## Mg2BeHgZn2Te6 (C2)
PBEsol results
formation energy: -0.47 eV/atom

## HfPt2 (I4/mmm)
r2SCAN+D3(BJ)+SOC results
formation energy: -1.07 eV/atom

## ordered Si0.75Ge0.25O2 (R-3)
rev-vdW-DF2 results
formation energy: -2.29 eV/atom

## VFePt2 (P4/mmm)
MS0 results
remark: doubtful: it includes the strain energy of another functional's geometry
formation energy: -0.64 eV/atom

## HfRhBi (F-43m)
RPA@r2SCAN results
formation energy: -0.72 eV/atom

## W2V2CN3 (Pm)
PBEsol results
formation energy: -0.56 eV/atom

## Sc2AuAl3 (Pmm2)
PBEsol results
formation energy: -0.61 eV/atom

## ZrCoGe (P4/nmm)
BEEF-vdW results
formation energy: -0.64 eV/atom

## Mg2La2Ag2Si3Ge (C2)
r2SCAN+SOC results
formation energy: -0.53 eV/atom

## InAl4As2P3 (R3m)
r²SCAN results
formation energy: -0.61 eV/atom

## BaCuSi2P3 (P2_1/m)
PBEsol results
formation energy: -0.51 eV/atom

## NaInS2 (P3m1)
PBEsol results
formation energy: -0.84 eV/atom

## Sc6CoO12 (R-3)
PBEsol results
formation energy: -2.94 eV/atom

## PdGa2F6 (Fm-3m)
LDA results
formation energy: -1.56 eV/atom

## ZrAuCuSn (F-43m)
rMS-RPBEl results
remark: doubtful: it includes the strain energy of another functional's geometry
formation energy: -0.29 eV/atom

## CaPd3ZnAl (P2/m)
PET-OMat-S (machine-learned potential) results
formation energy: -0.72 eV/atom

## Sn4SSeTe2 (R-3m)
LDA results
formation energy: -0.33 eV/atom

## MgZn3Ge4As8 (P1)
optB88-vdW results
remark: doubtful: it includes the strain energy of another functional's geometry
formation energy: -0.16 eV/atom

## Ba4SbCl5 (Immm)
PET-OMat-S (machine-learned potential) results
formation energy: -2.30 eV/atom

## Hg3As2BrCl (P1)
r2SCAN+D3(BJ)-ATM+SOC results
formation energy: -0.38 eV/atom

## Ta3C2As (P6_3/mmc)
r2SCAN+D3(BJ) results
formation energy: -0.67 eV/atom

## MgBiS2Br (C2/m)
MS-B86bl results
formation energy: -0.87 eV/atom

## CdNi2Si2 (I4/mmm)
r²SCAN results
formation energy: -0.14 eV/atom

## VNi (P4/mmm)
LDA results
formation energy: -0.23 eV/atom